Calculated properties

amorphous In-Zn mixed oxide with a molar In-to-Zn ratio of 5:1, In atom (bonded to 6 O; 3.74 Å from the defect) at an O vacancy holding one H (charge +1; as H on metal; the missing O was bonded to 3 In; nearest metals In at 2.0 Å, In at 2.3 Å, In at 2.3 Å, Zn at 3.0 Å and In at 3.4 Å) / r²SCAN (remark: such values missed their lab check, which had only other elements; a learned potential made the glass) / ¹¹⁵In quadrupolar coupling constant C_Q 211 MHz / asymmetry parameter η of the electric field gradient tensor 0.81